Compound & System & Theory & Remark & Result \\
\hline
substitutional zinc (Zn_Al) near the interface in an amorphous Al$_2$O$_3$-on-InGaZn$_4$O$_7$ stack, both layers amorphous & interface 1, depth 5.2 Å into a-Al$_2$O$_3$, 4 oxygen neighbors & HSE & one site in one model; the glass itself may hold the carrier; this method missed its lab check & (+1/-1) charge transition level above the a-InGaZn$_4$O$_7$ VBM 0.97 eV; (+1/-1) charge transition level below the CBM of amorphous InGaZn$_4$O$_7$ 1.50 eV; (+1/-1) charge transition level above the a-Al$_2$O$_3$ VBM 1.12 eV; (+1/-1) charge transition level below the CBM of amorphous Al$_2$O$_3$ 4.32 eV \\
O vacancy with extra H and F, near the a-HfO$_2$/a-InGaZn$_4$O$_7$ interface & distance from interface 1 into the amorphous InGaZn$_4$O$_7$: 0.6 Å & HSE & one site in one model; a metastable level; the glass itself may hold the carrier; this method missed its lab check & (+1/0) charge transition level above the a-InGaZn$_4$O$_7$ VBM 0.83 eV \\